At the DFT (LDA) level, NaNO3 in R32 shows a calculated direct gap Eg,dir of 3.449 eV. According to hybrid DFT (HSE06), tetragonal Au2AgGa in I4/mmm, tetragonal has a V/N of 17.2 Å^3/atom. At the PET-MAD-S 1.6 (machine-learned potential) level, orthorhombic In5GaAs6 in C222, orthorhombic shows a modulus of rigidity (Hill average) of 27.07 GPa, a modulus of elasticity (Hill average) of 70.00 GPa, a ν (Hill average) of 0.293, a calculated Vickers hardness (empirical relation) of 4.088 GPa, a polycrystalline longitudinal sound velocity of 4.093 km s⁻¹ and a polycrystalline shear wave velocity of 2.215 km s⁻¹. According to DFT (LDA), tetragonal SrCa2Cu in P4mm, tetragonal (in the unit cell of SrCa2Au) has a mean density of states in a window of roughly ±0.2 eV centred on EF of 0.931 states/eV per atom and a ⟨vF⟩ of 3.193 10⁵ m/s. At the DFT (r2SCAN) level, LiMgInO3 in Imm2 shows a V/N of 10.2 Å^3/atom. At the hybrid DFT (HSE06) level, rhombohedral MgZnSSe in R3m, rhombohedral (under 1.5 GPa pressure) shows a calculated Eg of 2.82 eV. At the PET-OMat-S+D3(BJ) (machine-learned potential) level, monoclinic CsRbK2Cl4 in P2/m, monoclinic shows a bulk modulus of 17 GPa. According to SOGGA11, monoclinic In2Al in C2/m, monoclinic has a mean density of states in a window of roughly ±0.2 eV centred on EF of 0.464 states/eV per atom.